Calculated properties

LaPt4Ge12 (Im-3) by r2SCAN → energy below which phonons contribute half of the electrical resistivity at 77 K 9.1 meV
BaPdSi (P213) by r2SCAN → energy below which phonons contribute half of the electrical resistivity at 77 K 10 meV
hexagonal WRu3 (P63/mmc, #194) by r2SCAN → energy below which phonons contribute half of the electrical resistivity at 77 K 16 meV
tetragonal W3Mo (P4/mmm, #123) by r2SCAN → energy below which phonons contribute half of the electrical resistivity at 77 K 20 meV
Zr2Ag (I4/mmm) by r2SCAN → energy below which phonons contribute half of the electrical resistivity at 77 K 9.5 meV
tetragonal BaPtSi3 (I4mm, #107) by PBEsol + spin-orbit coupling → energy below which phonons contribute half of the electrical resistivity at 77 K 14 meV
epsilon-Ag3Sn by PBEsol + spin-orbit coupling → energy below which phonons contribute half of the electrical resistivity at 77 K 9.2 meV
tetragonal Ca2Ni6P5 (I4/mmm, #139) by r2SCAN → energy below which phonons contribute half of the electrical resistivity at 77 K 16 meV
rhombohedral CoNiSi4 (R-3m, #166) by r2SCAN → energy below which phonons contribute half of the electrical resistivity at 77 K 18 meV
YMgAlGe2 (P3m1) by r2SCAN → energy below which phonons contribute half of the electrical resistivity at 77 K 17 meV
monoclinic Pd5Si2 (C2/c, #15) by r2SCAN → energy below which phonons contribute half of the electrical resistivity at 77 K 7.9 meV
Sc3NiPt2In3 (P-62m) by PBEsol + spin-orbit coupling → energy below which phonons contribute half of the electrical resistivity at 77 K 8.7 meV
tetragonal DyRu4B4 (I41/acd, #142) by PBEsol → energy below which phonons contribute half of the electrical resistivity at 77 K 14 meV
orthorhombic NbNi3 (Pmmn, #59) by r2SCAN → energy below which phonons contribute half of the electrical resistivity at 77 K 19 meV
Ba3BiO (Pm-3m) by r2SCAN → energy below which phonons contribute half of the electrical resistivity at 77 K 7.9 meV
NiAs-type PtBi (P63/mmc) by r2SCAN → energy below which phonons contribute half of the electrical resistivity at 77 K 7.4 meV
Mg4RhPtSi2 (P-6m2) by PBEsol + spin-orbit coupling → energy below which phonons contribute half of the electrical resistivity at 77 K 14 meV
hexagonal LaNi4B (P6/mmm, #191) by r2SCAN → energy below which phonons contribute half of the electrical resistivity at 77 K 13 meV
cubic LaPt4In (F-43m, #216) by PBEsol + spin-orbit coupling → energy below which phonons contribute half of the electrical resistivity at 77 K 5.4 meV
NiAs-type rhodium monotelluride by PBEsol + spin-orbit coupling → energy below which phonons contribute half of the electrical resistivity at 77 K 9.6 meV
tetragonal Nb2AuSn (I4/mmm, #139) by r2SCAN → energy below which phonons contribute half of the electrical resistivity at 77 K 13 meV
tetragonal Pt2Ge (I4/mmm, #139) by r2SCAN → energy below which phonons contribute half of the electrical resistivity at 77 K 7.3 meV
cubic YSc6S8 (Fm-3m, #225) by r2SCAN → energy below which phonons contribute half of the electrical resistivity at 77 K 17 meV
AlB2-type TaB2 (P6/mmm) by PBEsol + spin-orbit coupling → energy below which phonons contribute half of the electrical resistivity at 77 K 15 meV